Calculated properties

YPd₂Ga [Pnma, No. 62] by DFT-r2SCAN => cell volume per atom 18 Å³/atom
CsCl-type SmRh by DFT-r2SCAN (remark: 4f moments left out) => net magnetization 0.0 μ_B/atom